crystal  symmetry  case  theory  remark  result
ZrPt7Si2(100) surface  I4/mmm, no. 139  7.9 Å thick layer  optPBE-vdW  -  work function 5.2 eV
UPt2Sn(11-20) surface  P63/mmc, no. 194  10.3 Å thick layer  GGA-PBEsol  -  total magnetic moment per atom 0.4 μB/atom
Ba2Sc2O5  Ima2  -  r²SCAN  -  calculated maximum bandgap in the neighbourhood of the Fermi energy 3.223 eV; calculated energy separation between the highest filled and lowest empty states 3.223 eV
HfTa2Nb3N6  P-6m2  -  r²SCAN  -  a 2.986 angstrom; length of lattice vector c 16.74 angstrom
Sr2Au3Al4Sb  P-4m2  neutral Au vacancy (4-fold site), 30-atom cell  MS1  -  density of states N(E) averaged over approximately EF ± 0.4 eV 0.373 states/eV per atom
Cd3SSeTe  Cc, no. 9  Bi-on-Te substitution (BiTe), 1 in every 6 substituted  HSE06  doubtful: it includes the strain energy of another functional's geometry  substitution energy 2.3 eV
FeCo6Ga3(010) surface  P21/m, no. 11  4.0 Å thick layer  GGA-PBEsol  -  work function 4.8 eV
Zr5Fe4Co(110) surface  P4/mmm, no. 123  8.9 Å thick layer  HSE06  -  density of states N(E) averaged over approximately EF ± 0.2 eV 0.450 states/eV per atom; spin polarization ratio near the Fermi energy -1.57 %; largest local spin magnetic moment μ_spin 2.743 μB
BeAg2SnS4(100) surface  I-4, no. 82  11.3 Å thick layer  HISS  doubtful: it includes the strain energy of another functional's geometry  γ_surf 0.8 J/m²
Zr3RuRh2  P-3m1, no. 164  Ti-on-Zr substitution (TiZr) (next to 5 Rh and 3 Ru), 1 in every 18 substituted  HSE06  doubtful: this method may have relaxed the cell to another structure than the given one  density of states N(E) averaged over approximately EF ± 0.4 eV 0.667 states/eV per atom
CrCu7  Fm-3m, no. 225  Li-on-Cu substitution (LiCu) (next to 2 Cr and 10 Cu), 1 in every 28 substituted  r²SCAN  -  density of states N(E) averaged over approximately EF ± 0.4 eV 0.319 states/eV per atom; spin polarization ratio near the Fermi energy -9.07 %; total spin moment per cell 16.91 μB; largest local spin magnetic moment μ_spin 3.601 μB
LaZrAs  P4/nmm, no. 129  neutral vacancy on the Zr sublattice (VZr), 24-atom cell, chemical potentials of the pure elements  r²SCAN  -  formation energy 1.4 eV